First-principles data

* the reaction AlH(CH3)2* → Al(CH3)2* + H* on Al-terminated Al3Ti(110) precovered with 8.6 Br per nm², 1.4 nm² cell: optB88-vdW//rev-vdW-DF2 (remark: the same calculation in rev-vdW-DF2 missed its lab check on clean surfaces' barriers; the surface itself rearranges; the layer rearranges into a lower form than its reference; an adsorbed state may be short-lived; the layer has a lower arrangement that the search missed; counts from the reactant's rearranged layer; may include a further rebuilding of the surface; a lower path, on which other bonds change too, may exist) activation barrier from the adsorbed reactant 0.40 eV
* α-cristobalite SiO2(101) with a single-silanol density of 4.9 nm⁻², reaction Ga-O-H* + ZrCl4 → Ga-O-ZrCl3* + HCl (next cycle's ligand exchange; following O-H* + GaMe3 → O-GaMe2* + CH4 and then O-GaMe2* + H2O → O-GaMe(OH)* + CH4 and then O-GaMe(OH)* + H2O → O-Ga(OH)2* + CH4; the grafted Ga is bonded to one O and one OH of the surface), periodic cell with a 1.63 nm² cross section: r²SCAN+rVV10 (remark: this method missed its lab check on barriers; the starting surface has a lower form) activation barrier (from the adsorbed state) 1.02 eV, transition-state energy (relative to the separated reactants) -0.74 eV, reverse barrier (from the adsorbed products) 0.02 eV, overall barrier (largest rise from any state to a later one, desorption included) 1.33 eV
* cubic C (Fd-3m, #227), Ti dopant on the C lattice site at the Shockley partial with 30° between its line and Burgers vector, Burgers vector 1/6⟨112⟩, line along ⟨110⟩, glide plane (111), core structure: glide set, with its core atoms paired along the line, one defect per 10.1 Å of line: r²SCAN (remark: not checked against measurements) transition level above the bulk valence band (0/-1, at the core) 3.22 eV, transition level above the bulk valence band (-1/-2, at the core) 3.77 eV, transition level above the bulk valence band (0/-1, in the bulk) 3.73 eV
* YAG (Y3Al5O12), interstitial nickel (Ni_i): DD-RSH-CAM distance from the Ni atom to its nearest neighbour, O (charge +4) 1.88 Å, distance from the Ni atom to its nearest neighbour, O (charge +3) 1.88 Å, distance from the Ni atom to its nearest neighbour, O (charge +2) 1.87 Å, distance from the Ni atom to its nearest neighbour, O (charge +1) 1.88 Å, distance from the Ni atom to its nearest neighbour, O (charge 0) 1.77 Å
* cubic RuSi (ruthenium silicide) (Pm-3m, #221), cadmium diffusing interstitially: r²SCAN magnetic moment of Cd (in the lowest state) 0 μB, relaxation volume (in the lowest state) 30.7 Å³, shortest Cd-Ru distance (in the lowest state) 2.67 Å, shortest Cd-Si distance (in the lowest state) 2.71 Å
* hexagonal MoP (molybdenum phosphide) (P-6m2, #187), Ge solute, element-rich limits at μi = μi(pure element) or where a vacancy formation energy reaches zero, other compounds neglected: PBEsol on r²SCAN geometries (remark: the same calculation in r2SCAN missed its lab check; this route is in doubt) equilibrium activation energy of diffusion by Mo vacancies, from its most stable site (Mo-rich) 10.17 eV, equilibrium activation energy of diffusion by Mo vacancies, from its most stable site (P-rich) 5.59 eV
* Ruddlesden-Popper Ba5Ti4O13, stress-free, space group Fmm2, the ideal Ruddlesden-Popper cell's axes a ≤ b, single domain at 0 K and fixed strain: LDA (remark: the same calculation in r2SCAN+rVV10 missed its lab check; functionals disagree over twofold along one direction; the cell is polar, so this may be a frozen ferroelectric's response) lowest principal static permittivity 47.9, middle principal static permittivity 82.7, highest principal static permittivity 128
* hexagonal La2O3, clean (0001) surface, ordered monolayer of the carboxylic acid C9H18O2 (R-COOH → RCOO* + H*, R = octyl, H* on a surface anion), Γ = 3.74 molecules nm⁻², 2/cell: rev-vdW-DF2 (remark: this kind of calculation missed its lab check; such tilts were far too large; includes a rearrangement of the surface) mean tilt of the tails from the surface normal 53 degrees
* initially bare anatase TiO2(001), after adsorbing 5.5 HBr per nm², 1.28 nm² cell: r²SCAN+rVV10 (remark: a rebuilt layer, which a real surface needn't reach; from a provisional projection; the starting surface has a lower form) mean ICOHP of the intact back bonds to Ti before the modification (lifted surface O bonded to 2 H of the added atoms) -5.30 eV, mean ICOHP of the intact back bonds to Ti after the modification (lifted surface O bonded to 2 H of the added atoms) -3.07 eV
* m-ZrO2 (111) slab in vacuum (P21/c, 6 cation layers), bare, doped with 1 La for Zr and 1 interstitial H per 49 Å² cell, dopants in the middle layers: PBEsol on r²SCAN+rVV10 geometries (remark: not checked against measurements) solution energy (taking up hexagonal La2O3 and H2O and giving off monoclinic ZrO2) 0.639 eV per La, magnitude of the change on doping in the vacuum-level step 0.03 eV
* amorphous indium gallium zinc oxide with an atomic ratio of In:Ga:Zn = 2:3:1, In atom (bonded to 6 O; 2.98 Å from the defect) at interstitial H (charge +1; as a hydroxyl; nearest metals Ga at 2.3 Å, Ga at 2.6 Å, In at 2.6 Å, In at 3.0 Å and Ga at 3.0 Å): r²SCAN (remark: such values missed their lab check, which had only other elements; a learned potential made the glass) quadrupole coupling C_Q of ¹¹⁵In -309 MHz, field-gradient asymmetry η 0.77
* zircon-type HfSiO4, fluorine-for-oxygen substitution complexed with a silicon-on-hafnium antisite defect (FO–SiHf), charge 0, spin 1/2, about C1 symmetry, nucleus: Si with 3 O at 1.70 to 1.75 Å, part of the defect and with the most spin: r²SCAN on HSE06 geometries net spin on the atom (in its Voronoi cell) 0.630 electrons
* reaction Mo2N(s) + MoO2Br2(g) → MoBr2(s) + MoO2(s) + MoN(s): r²SCAN+rVV10//rev-vdW-DF2 (remark: this method missed its lab check, putting depositions too far uphill) electronic reaction energy -3.03 eV, reaction free energy with each gas at 1 bar (200 °C) -1.77 eV, reaction free energy with each gas at 1 bar (300 °C) -1.52 eV, reaction free energy with each gas at 1 bar (400 °C) -1.27 eV
* magnesium-doped AlSb (F-43m) with a dopant concentration of 5.4×10²⁰ atoms/cm³ (3.12% of the aluminum replaced), periodically arranged neutral impurities, cell dimensions from r2SCAN+rVV10 for the undoped crystal, no spin-orbit interaction: LAK on r²SCAN geometries (remark: the same calculation in HSE06 missed its lab check) optical effective mass of the holes 0.438 m_e, unscreened plasma energy 1.30 eV
* a free-standing (011) film of 8 cation layers cut from polar orthorhombic (Pca21) Hf0.5Zr0.5O2, polar axis c, Hf and Zr in alternate planes, with 3 × (O added as a peroxide) on each face per 37 Å² cell: r²SCAN+rVV10 (remark: not checked against measurements) energy of the crystal that it was cut from relative to the bulk monoclinic (P21/c) phase 38.7 meV per cation, vacuum level at the polarization's positive face minus that at its negative face -1.17 eV
* initially bare GaAs(110), after adsorbing 5.9 Br per nm², 1.35 nm² cell: r²SCAN+rVV10 (remark: a rebuilt layer, which a real surface needn't reach; from a provisional projection) mean Br-Ga ICOHP (added Br bonded to 2 Ga) -4.03 eV, mean Br-Ga bond order ICOBI (added Br bonded to 2 Ga) 0.61
* Ru(0001)/Ti(0001) coincidence interface with a solute Al atom, solute coverage 1 atom per 1.01 nm², 16:13 coincidence cell, 13.9° rotation, Ti strained 2.2% and 2.2%: PBEsol (remark: not checked against measurements; an idealized interface, with no sites tried inside the Ti) segregation energy from a substitutional site in bulk Ru (negative if bound) (most stable site) -0.35 eV
* an extra B atom in amorphous TaN, in one cell, at the highest saddle of the easiest endless path, with nearby atoms N 2.03, Ta 2.08, Ta 2.13, Ta 2.26, Ta 2.27, Ta 2.28, Ta 2.53 Å away, without zero-point energy: PBEsol on rescaled r²SCAN geometries (remark: not checked against measurements; for H in metallic glasses such barriers are mostly above the measured ones; a learned potential made the glass) activation energy of permeation (per atom, from α-rhombohedral B) 2.91 eV
* amorphous indium gallium zinc oxide with an atomic ratio of In:Ga:Zn = 2:1:2, In atom (neighbours O at 2.08, 2.26, 2.27, 2.28 and 2.31 Å; H at 1.83 Å; nearest metal Ga at 3.22 Å; 1.83 Å from the defect) at interstitial H (charge -1; as H on metal; nearest metals In at 1.8 Å, In at 2.2 Å, Ga at 2.7 Å, Zn at 2.8 Å and Ga at 2.9 Å): HSE06 ΔSCF on r²SCAN geometries (remark: not checked against measurements; a learned potential made the glass; usually not the lowest form at this charge; without the cell's charged background, about 0.2 eV higher per unit of positive charge) core-level In 3d binding-energy shift (relative to its element's mean in the defect-free film) -0.14 eV
* clean InN(10-10) surface, reaction N2H4(g) → N2H3* + H* (dissociative adsorption; N2H3 goes to the In atom and H to the N atom) at two bonded surface atoms (bare In and bare N), 1.61 nm² slab cell: r²SCAN+rVV10 N-In distance at the transition state (a bond that the reaction forms) 2.28 Å, H-N distance at the transition state (a bond that the reaction forms) 1.43 Å, N-H distance at the transition state (a bond that the reaction breaks) 1.25 Å, lower bound on the transition state's imaginary frequency 1277 cm-1
* hexagonal Ru (P63/mmc, #194), substitutional Si-Si pair on Ru sites, 2.84 Å pair in a 96-site cell, parent sites 2.65 Å apart, 4 host atoms common to both first shells: PBEsol on rescaled r²SCAN geometries (remark: the same calculation in r2SCAN missed its lab check on indium's pairs in Cu and Ag; the interaction reaches far, so further shells and periodic images may matter; may not be converged with the k-mesh) binding energy (positive if they attract) 0.014 eV
* RuCp2 adsorbed on Al/Ru-terminated RuAl(110): detailed balance with unit sticking on r²SCAN+rVV10//rev-vdW-DF2 (remark: the same calculation in rev-vdW-DF2 missed its lab check on binding energies; the slab's lower magnetic state isn't used) log10 of the desorption rate constant in s⁻¹ (200 °C) 5.9, log10 of the desorption rate constant in s⁻¹ (300 °C) 7.7, log10 of the desorption rate constant in s⁻¹ (400 °C) 8.9
* orthorhombic NiSi (nickel silicide) (Pnma, #62), aluminum atoms randomly occupying silicon lattice sites, 6% of Si sites, equivalent to 3.1 per 100 total lattice sites: PBEsol density of states at the Fermi level 0.25 states/(eV atom)
* the aqueous cleavage of the Ge-O bond of Ge(OH)3-OGe(OH)3 (a cluster model of GeO2) by acid hydrolysis with H3O⁺, no further explicit waters, etchant at 1 mol/L, associative path: ωB97M-V/SMD//B3LYP-D4 (remark: this method missed its lab check; with so few waters the barrier may be far off) Gibbs energy barrier at 25 °C (largest rise from the reactants or any minimum reached first) 56.6 kJ/mol, log10 of the Eyring rate per bond in s⁻¹ (25 °C, 1 mol/L of etchant) 2.9, log10 of the second-order Eyring rate constant per bond in L mol⁻¹ s⁻¹ (25 °C, dilute limit) 6.4